Simulation summary

compound & symmetry & case & functional & remark & result \\
\hline
a-InZnO (In:Zn = 5:1) & - & In atom (bonded to 6 O; 3.56 Å from the defect) at an O vacancy holding two H (charge +2; as one H on metal and a hydroxyl; the missing O was bonded to 3 In; nearest metals In at 2.0 Å, In at 2.1 Å, In at 2.3 Å, Zn at 3.4 Å and In at 3.6 Å) & r2SCAN & such values missed their lab check, which had only other elements; a learned potential made the glass & ¹¹⁵In quadrupole coupling C_Q (eQV_zz/h) -283 MHz; η_Q 0.86 \\
rutile SnO2 & P42/mnm & Mo on Sn's site, charge +1, spin 1/2, about D2h symmetry, nucleus: Sn with 6 O at 2.05 to 2.10 Å, 3.21 Å from the atom with the most spin, mean of 2 alike & DD-PBE0 on HSE06 geometries & the isotropic part lacks core polarization & isotropic ¹¹⁹Sn hyperfine coupling constant A_iso -893 MHz; ¹¹⁹Sn dipolar hyperfine coupling T (A∥ = a_iso + 2T) -15.0 MHz \\
interstitial oxygen in amorphous gallium zinc oxide (Ga:Zn = 2:1) & - & at a site where it rests at charge 0 as a peroxide ion, with O bonded to Ga at 1.90 Å, and O bonded to Zn at 2.05 Å, Zn at 2.08 Å, Ga at 2.19 Å & HSE06 (relaxed in HSE06) & a learned potential made the glass; not checked against measurements, and a related check on crystals missed; one site in one model; includes a lasting rearrangement of the glass & charge-state transition level (0/-1) under the CBM 1.07 eV; charge-state transition level (-1/-2) under the CBM 1.55 eV; charge-state transition level (0/-2) referenced to the VBM 1.92 eV; charge-state transition level (0/-1) referenced to the VBM 2.16 eV; charge-state transition level (-1/-2) referenced to the VBM 1.68 eV \\
nitrided SiO2 on the (0001) and (000-1) faces of 4H-SiC & - & O atom (bonded to 1 H at 1.02 Å and 1 Si at 1.58 Å with an angle of 109°; bonded to the added H; 1.3 Å into the amorphous SiO2 from the interface at the C face (000-1) of 4H-SiC) at interstitial H (charge -1; 0.5 Å into the amorphous SiO2 from the interface at the C face (000-1) of 4H-SiC) in a stack & PBEsol ΔSCF on HSE06 geometries & atoms' shifts narrowly missed their lab check; one small model of the interface; its carriers may lie in a trap of the stack's own; the H stays a proton, with its electrons on the stack's own atoms & core-level shift (CLS) of O 1s from its mean binding energy inside the pristine (defect-free) amorphous SiO2 -2.29 eV; O 1s core-level shift in the initial-state approximation, relative to the average for atoms inside the amorphous SiO2 in the absence of the defect -1.83 eV; final-state contribution to the O 1s core-level shift relative to the mean line inside defect-free amorphous SiO2 -0.46 eV \\
diffusion of the pair of substitutional B and a vacancy on Si sites along the (112)[1-10] symmetric tilt grain boundary in C11b WSi2 & - & - & PBEsol & not checked against measurements; a lower path may exist & diffusion barrier along [11-1] 3.02 eV; excess migration barrier over bulk for the easiest direction 2.34 eV; migration barrier in the easiest direction minus the bulk's, plus the segregation energy -0.91 eV \\
second transition state (TS2) on the pathway in which HF2⁻ attacks YCl2(H2O)-OY(OH)2(H2O) (a cluster representing Y2O3) in water and breaks its Y–O bond & - & 3 further explicit waters, etchant at 1 mol/L, a path on which the metal first binds the new group; at this point: Y-F forms & B3LYP-D4/C-PCM & - & magnitude of the unstable-mode frequency 107 cm^-1 \\
amorphous In-Ga-Zn oxide (In:Ga:Zn = 1:1:2) & - & Ga atom (bonded to 4 O; 3.42 Å from the defect) at interstitial H (charge -1; as H on metal; nearest metals Zn at 1.6 Å, In at 1.9 Å, Ga at 2.5 Å, Ga at 3.0 Å and Ga at 3.4 Å) & HSE06 on r2SCAN geometries & such values missed their lab check; a learned potential made the glass; usually not the lowest form at this charge; includes a lasting rearrangement of the glass; the sign means little, as η is near 1 & ⁷¹Ga quadrupole coupling C_Q (eQV_zz/h) 10.7 MHz \\
TaN & P-6m2, No. 187 & (10-10) cleavage with Cl replacing N atoms at the fracture plane, WC-type structure, 2.95 Cl per nm² or 1 per 4 primitive cells of the plane, neutral cell, cut between atomic planes 1.70 Å apart, with N outermost on one side and Ta on the other & r2SCAN & r2SCAN probably overstates the clean faces' magnetism & decohesion energy for complete rigid separation 4.493 J/m^2 \\
polar Pca2₁ phase of HfO2 with 6.25 cat.% Lu and compensating vacancies on 1.56% of O sites & - & clamped to the polar phase's (111) plane at 0% biaxial strain, in its own lowest orientation, one quasi-random Hf30Lu2O63 cell & r2SCAN+rVV10 & - & ECN of Lu 6.3; d_mean(Lu), bond length 2.215 Å; ECN of Hf 6.7; d_mean(Hf), bond length 2.129 Å; ECN of O 3.4; d_mean(O), bond length 2.132 Å \\
SF6/wz-ZnO(10-10) (clean) & - & coverage 0.75 per nm², intact & RPBE-D3//r2SCAN+rVV10 & not checked against measurements & adsorption energy E_ads (negative = exothermic) -0.22 eV \\
CH3CH2I* → CH3CHI* + H* on Ru(0001) precovered with 0.6 cymene nm⁻² & - & 1.59 nm² cell, cymene: p-cymene & harmonic transition-state theory on optB88-vdW//rev-vdW-DF2 & the same calculation in rev-vdW-DF2 missed its lab check on clean surfaces' barriers; any barrier to entering the layer is left out; only an estimate, as no saddle converged; further bonds break past the saddle & base-10 logarithm of the reaction probability per incident gas molecule at 300 °C, if not blocked by the layer -3.8 \\
GaP & - & (V_P + Mg_Ga) complex, charge -1, spin 1/2, about Cs symmetry, nucleus: P with 4 Ga at 2.36 to 2.41 Å, 2.41 Å from the atom with the most spin & PBEsol on HSE06 geometries & - & spin density integrated over the atom's Voronoi cell 0.031 electrons \\
β-ZrF4(-111) slab & - & ligand transfer F* + B(CH3)3 → CH3* + BF(CH3)2, which hands CH3 to a top Zr atom (originally bonded to 6 F), 1.80 nm² cell & ωB97M-V//r2SCAN+rVV10 & r2SCAN+rVV10 missed its lab check on barriers; a lower path may exist & activation energy from the adsorbed state 0.99 eV; transition-state energy relative to the separated reactants 0.63 eV; reverse barrier from the adsorbed products 0.28 eV; overall energy barrier, desorption included (largest energy rise from any state to any later state) 1.20 eV \\
a-InGaO (In:Ga = 1:1) & - & In atom (with a share of the trapped electrons; neighbours O at 2.04, 2.17, 2.22 and 2.44 Å; nearest metal Ga at 2.79 Å; 1.78 Å from the defect) at an O vacancy with one H 4.3 Å away (charge -1; as H on metal; the missing O was bonded to 1 In and 2 Ga; the metals nearest to the vacant site are Ga at 1.6 Å, Ga at 1.7 Å, In at 1.8 Å, Ga at 2.7 Å and Ga at 4.2 Å) & LAK on r2SCAN geometries & such values missed their lab check, which had only other elements; a learned potential made the glass; metals trap two of the electrons, and in HSE06 such forms are almost never as stable as charge +1 & ¹¹⁵In quadrupole coupling C_Q (eQV_zz/h) 238 MHz; η_Q 0.63 \\
In-Ga-Zn oxide (amorphous, 2:1:2 metal atomic ratio) & - & H atom (neighbours In at 1.76 Å (which has 4 O); nearest O at 2.65 and 2.79 Å) at an O vacancy holding one H (charge +1; as H on metal; the missing O was bonded to 2 In and 1 Zn; nearest metals In at 2.1 Å, Zn at 2.5 Å, Zn at 2.6 Å, In at 2.7 Å and Zn at 3.2 Å) & LAK on r2SCAN geometries & such values missed their lab check, which had only other elements; a learned potential made the glass & ²H QCC (C_Q) 0.055 MHz; η_Q 0.13 \\
bare Rh(111) & - & band of the up-and-down vibration of H bonded to three Rh (one mode per cell) at the reacting site after the step H2O → OH* + H* (H2O dissociates at a bond to H), 1.0 nm² cell & PBEsol & not checked against measurements; the product may have lower forms & infrared intensity I_⊥ (per cell, field perpendicular to the surface plane) 0.1 km/mol \\